DFT results

When an O atom (bonded to 2 Ga and 1 Zn; 3.61 Å from the defect) at interstitial H (charge -1; as a hydroxyl; nearest metals Ga at 2.4 Å, Ga at 2.5 Å, Ga at 2.9 Å, Ga at 3.0 Å and Ga at 3.2 Å) in amorphous ternary oxide containing gallium and zinc in a mole ratio of 5 to 1 is calculated with DFT-r2SCAN (remark: not checked against measurements; a learned potential made the glass; metals trap two of the electrons; includes a lasting rearrangement of the glass; without the cell's charged background, about 0.2 eV higher per unit of positive charge; with the core hole its sign may differ), the initial-state O 1s binding-energy shift (relative to its element's mean in the defect-free film) is -0.26 eV and the initial-state O 1s binding-energy shift (relative to the same atom without the defect) is -0.02 eV.
We ran DFT-r2SCAN on an O atom (bonded to 1 Ga and 2 Zn; 3.86 Å from the defect) at interstitial H (charge +1; as a hydroxyl; nearest metals Zn at 2.3 Å, Zn at 2.3 Å, Ga at 2.4 Å, Zn at 2.5 Å and Ga at 3.0 Å) in amorphous ternary oxide containing gallium and zinc in a mole ratio of 1 to 1 (remark: not checked against measurements; a learned potential made the glass; without the cell's charged background, about 0.2 eV higher per unit of positive charge; with the core hole its sign may differ) and found that its initial-state O 1s binding-energy shift (relative to its element's mean in the defect-free film) is -0.21 eV and its initial-state O 1s binding-energy shift (relative to the same atom without the defect) is 0.05 eV.